Calculations on a defect pair of Sn replacing Hf and Cu in an interstitial position in baddeleyite-type HfO₂ (charge state -1) with DFT (r2SCAN) (remark: such values missed their lab check, which had only other elements) yield a ΔE_B(Hf 4f) w.r.t. perfect bulk (initial-state approx., 1 atom, 3.0 Å from defect center) of -0.22 eV, a ΔE_B(Hf 4f) w.r.t. perfect bulk (initial-state approx., 1 atom, 3.2 Å from defect center) of -0.29 eV, a ΔE_B(Hf 4f) w.r.t. perfect bulk (initial-state approx., 1 atom, 3.4 Å from defect center) of -0.26 eV, a ΔE_B(Hf 4f) w.r.t. perfect bulk (initial-state approx., 1 atom, 3.7 Å from defect center) of 0.02 eV and a ΔE_B(Hf 4f) w.r.t. perfect bulk (initial-state approx., 1 atom, 3.8 Å from defect center) of -0.37 eV.
Calculations on Y on Zr's site next to interstitial H in HfZrO4 (space group Pc) (polar orthorhombic phase, Hf and Zr in alternate (001) planes, charge -2) with DFT (r2SCAN) (remark: such values missed their lab check, which had only other elements; the frozen core may make Hf's shifts 10 to 20% too large) yield a ΔE_B(Hf 4f) w.r.t. perfect bulk (initial-state approx., 1 atom, 2.6 Å from defect center) of -0.45 eV.